| formula | space group | functional | result |
|---|---|---|---|
| triclinic C16H16O14U | P-1 | r2SCAN+rVV10 | mean U Bader volume 14.4 Å^3; mean H Bader volume 3.1 Å^3; mean C Bader volume 8.7 Å^3; mean O Bader volume 16.4 Å^3 |
| monoclinic C8H14O5 | P21 | r2SCAN+rVV10 shifted to the HSE06 gap | refractive index nb at 589 nm 1.59; principal refractive index at 589 nm (axis nearly normal to the ab plane) 1.59; refractive index n at 8° from [100] (λ = 589 nm) 1.60 |
| trigonal MoPdBaO6 | P312 | r2SCAN | principal EFG component Vzz at the Ba site -8.98 ×10²¹ V/m²; barium electric field gradient (EFG) asymmetry parameter 0.00; modulus of the barium nuclear quadrupole coupling e²Qq/h 51.2 MHz; highest pure quadrupole resonance frequency of barium 25.6 MHz; principal EFG component Vzz at the Mo site 5.13 ×10²¹ V/m²; molybdenum electric field gradient (EFG) asymmetry parameter 0.00 |
| rhombohedral CsBrF6 | R-3 | HSE06 | computed E_gap 5.3 eV |
| orthorhombic PuNaRb2Br5 | Cmc21 | r2SCAN+U | formation enthalpy -1.9 eV atom⁻¹ |
| triclinic C24H32Cl12N6O2Pd3 | P-1 | r2SCAN+rVV10 | n(C 2p) per atom summed over filled states 2.6; centre of gravity of the occupied C 2p states with respect to the top of the valence band -6.00 eV; n(O 2p) per atom summed over filled states 4.7; centre of gravity of the occupied O 2p states with respect to the top of the valence band -4.81 eV; n(Cl 3p) per atom summed over filled states 5.5; centre of gravity of the occupied Cl 3p states with respect to the top of the valence band -2.38 eV |
| tetragonal InCu2F8 | I422 | r2SCAN | principal EFG component Vzz at the Cu site -20.2 ×10²¹ V/m²; copper electric field gradient (EFG) asymmetry parameter 0.03; modulus of the copper nuclear quadrupole coupling e²Qq/h 107 MHz; highest pure quadrupole resonance frequency of copper 53.6 MHz; principal EFG component Vzz at the In site 2.62 ×10²¹ V/m²; indium electric field gradient (EFG) asymmetry parameter 0.00 |
| orthorhombic Co2MoNb3 | Fmm2 | r2SCAN | closest Co–Co contact distance 2.47 Å; shortest Nb–Co bond length 2.57 Å; shortest Mo–Co bond length 2.59 Å |